{"formula": "SrCa3Zn2N4", "sg": "Amm2", "xc": "DFT-r2SCAN", "remark": "doubtful: it includes the strain energy of another functional's geometry", "energy of mixing from Ca2ZnN2 and Sr2ZnN2 in the I4/mmm structure [meV/atom]": 24.23}